First-principles data

[r2SCAN] w-aluminum nitride, hydrogen–titanium complex (H_i–Ti_Al), charge 0, Cs symmetry, local vibrational mode: the 3rd highest of 3: harmonic wavenumber = 1260 cm-1, harmonic wavenumber (D in place of the defect's H) = 928 cm-1
[r2SCAN+rVV10] dimerized Si(100) slab (2×1 reconstruction, one terminal H per dimer atom), band of the umbrella of CH3 bonded to Al (2 modes per cell) at the reacting site after the step Si-H* + AlMe3 → Si-AlMe2* + CH4, lateral cell size 1.2 nm² (remark: the product may have lower forms): harmonic wavenumber (intensity-weighted mean) = 1200 cm-1, harmonic wavenumber with D in place of H = 943 cm-1
[RPBE at r2SCAN's lattice] monoclinic hafnium oxide [P21/c], zirconium–carbon complex (Zr_Hf–C_O), charge +4, at a 3-fold site of O, C1 symmetry, local vibrational mode: the 3rd highest of 3 (remark: its lab check passed, but had no case like this; may lie within the host's longitudinal optical band): harmonic wavenumber = 840 cm-1
[r2SCAN] 4H-silicon carbide [P63mc], carbon–boron complex (C_i–B_Si), 4H polytype, charge +1, Cs symmetry, local vibrational mode: the 4th highest of 5, mostly of atoms other than the defect's C and B, in a phonon gap (remark: its lab check passed, but had no case like this): harmonic wavenumber = 706 cm-1
[r2SCAN+rVV10] (101) surface of α-cristobalite SiO2 with 4.9 Q³ silanols/nm², loss peak (mostly the bend of OH bonded to Hf and Si) in the infrared difference spectrum (after less before, reacting groups only, field normal to the surface, 20 cm-1 line width) of the step O-HfCl3* + H2O → O-HfCl2(OH)* + HCl (earlier: HfCl4 binds at O-H and loses Cl as HCl), lateral cell size 1.6 nm² (remark: such values missed their lab check in r2SCAN+rVV10; the product may have lower forms): harmonic wavenumber = 1136 cm-1
[ωB97X-D3(BJ)] gaseous N2H2, name: diazene: harmonic wavenumber (mode 1 of 6 in ascending order) = 1358 cm-1, harmonic wavenumber (mode 2 of 6 in ascending order) = 1363 cm-1, harmonic wavenumber (mode 3 of 6 in ascending order) = 1614 cm-1, harmonic wavenumber (mode 4 of 6 in ascending order) = 1706 cm-1, harmonic wavenumber (mode 5 of 6 in ascending order) = 3292 cm-1, harmonic wavenumber (mode 6 of 6 in ascending order) = 3319 cm-1
[r2SCAN+rVV10] (0001) surface of β-Si3N4 bearing 6.0 NH2 and 6.0 NH per square nanometer, band of the bend of NH bonded to two Si (the 2nd highest in wavenumber of 4 such; one mode per cell) at the reacting site after the step N-H* + Si(nPr)Cl3 → N-Si(nPr)Cl2* + HCl, lateral cell size 1.5 nm² (remark: such values missed their lab check in r2SCAN+rVV10; the product may have lower forms): harmonic wavenumber = 1216 cm-1, harmonic wavenumber with D in place of H = 1012 cm-1
[HSE06 at r2SCAN's lattice] α-alumina [R-3c], copper–carbon complex (Cu_i–C_O), charge -1, C1 symmetry, local vibrational mode: the 2nd highest of 2 (remark: its lab check passed, but had no case like this): harmonic wavenumber = 941 cm-1
[r2SCAN+rVV10] clean Si0.25Ge0.75(001)-2×1, band of the twist of SiH2 bonded to two Si (mixed with the wag of SiH2 bonded to two Si; rock of SiH3 bonded to Si; one mode per cell) at the reacting site after the step Si2H6(g) → Si2H5* + H* (at the two atoms of one dimer (bare Si and bare Si)), lateral cell size 2.5 nm² (remark: the product may have lower forms): harmonic wavenumber = 677 cm-1
[ωB97X-D3(BJ)] gaseous BeF2⁻, doublet, anion of: beryllium difluoride (remark: the ion is at best metastable): harmonic wavenumber (mode 1 of 3 in ascending order) = 286 cm-1, harmonic wavenumber (mode 2 of 3 in ascending order) = 700 cm-1, harmonic wavenumber (mode 3 of 3 in ascending order) = 1201 cm-1
[PBEsol at r2SCAN's lattice] zinc-blende Si0.5Ge0.5, hydrogen–vacancy complex (H_i–V_Si), an ordered alloy, charge -1, C3v symmetry, local vibrational mode: the highest of 2, mainly a stretch of Ge-H (remark: the ground state's spin is unsure; another spin is lower in r2SCAN): harmonic wavenumber (64-site cell, one k-point) = 1803 cm-1
[ωB97X-D3(BJ)] gaseous AsHF2⁺, doublet, cation of: difluoroarsine: harmonic wavenumber (mode 1 of 6 in ascending order) = 270 cm-1, harmonic wavenumber (mode 2 of 6 in ascending order) = 662 cm-1, harmonic wavenumber (mode 3 of 6 in ascending order) = 688 cm-1, harmonic wavenumber (mode 4 of 6 in ascending order) = 827 cm-1, harmonic wavenumber (mode 5 of 6 in ascending order) = 840 cm-1, harmonic wavenumber (mode 6 of 6 in ascending order) = 2054 cm-1
[rev-vdW-DF2] Ge(110) slab with H atoms on the remaining surface sites, band of the Ge-H stretch of GeH bonded to three Ge (2 modes per cell) at the reacting site after the step GeH4(g) → GeH3* + H* (at two bonded surface atoms (bare Ge and bare Ge)), lateral cell size 1.4 nm² (remark: the product may have lower forms): harmonic wavenumber (intensity-weighted mean) = 1950 cm-1
[r2SCAN+rVV10] a-Si2N2O surface (1.7 NH2 nm⁻², 3.4 OH nm⁻², 3.4 NH nm⁻²), band of the N-H stretch of NH bonded to two Si (2 modes per cell), lateral cell size 1.2 nm² (remark: such values missed their lab check in r2SCAN+rVV10; one small patch, and a learned potential made the glass): harmonic wavenumber (intensity-weighted mean) = 3515 cm-1, anharmonic wavenumber (Morse estimate) = 3358 cm-1, harmonic wavenumber with D in place of H = 2568 cm-1
[rev-vdW-DF2] hydroxylated bixbyite-type In2O3(111) (3.4 bridging OH nm⁻²), band of the umbrella of CH3 bonded to Si (3 modes per cell) at the reacting site after the step O-H* + SiMe3(NMe2) → O-SiMe3* + HNMe2, lateral cell size 1.8 nm² (remark: such values missed their lab check in r2SCAN+rVV10; the product may have lower forms): harmonic wavenumber (intensity-weighted mean) = 1224 cm-1
[ωB97X-D3(BJ)] gaseous InH2, name: indium dihydride: harmonic wavenumber (mode 1 of 3 in ascending order) = 626 cm-1, harmonic wavenumber (mode 2 of 3 in ascending order) = 1689 cm-1, harmonic wavenumber (mode 3 of 3 in ascending order) = 1731 cm-1